First-principles data

## tetragonal Fr₂In₃ (space group I4/mmm, No. 139)
r²SCAN results
reflectance (450 nm): 52 %
reflectance (550 nm): 57 %
reflectance (633 nm): 55 %
reflectance (650 nm): 54 %

## cubic Fe₃Ni₂N (space group P4₁32, No. 213)
r²SCAN results
states at the Fermi level: 0.82 per eV per atom

## KTlSn2Cl6 (space group C2/c)
r2SCAN+rVV10 results
mean Bader basin volume (K): 20.8 Å³
mean Bader basin volume (Tl): 29.7 Å³
mean Bader basin volume (Sn): 25.3 Å³
mean Bader basin volume (Cl): 31.6 Å³

## monoclinic Sc₃ZrO₆ (space group P2₁/m, No. 11)
r²SCAN results
wavelength (dip in reflectance): 430 nm
reflectance (dip in reflectance): 8 %

## tetragonal Nb₂CoRh (space group P4/mmm, No. 123)
r²SCAN results
log moment slope with log volume: 2.55
hydrostatic bulk modulus: 199 GPa

## orthorhombic SnWO₄ (space group Cmmm, No. 65)
r²SCAN results
electrons per atom (filled shells, O 2p): 5.0
band centre from the valence band top (filled shells, O 2p): -6.15 eV

## trigonal SrCaNi₂P₂ (space group P3̄m1, No. 164)
r²SCAN results
mean Bader basin volume (Sr): 18.2 Å³
mean Bader basin volume (Ca): 13.2 Å³
mean Bader basin volume (Ni): 16.7 Å³
mean Bader basin volume (P): 23.8 Å³

## Nb14VRu (space group P4/mmm)
r²SCAN results
field gradient Vzz (V): 0.19 ×10²¹ V/m²
field gradient's asymmetry (V): 0.00
quadrupole coupling size (V): 0.244 MHz
highest NQR line (V): 0.052 MHz
field gradient Vzz (Ru): 1.82 ×10²¹ V/m²
field gradient's asymmetry (Ru): 0.00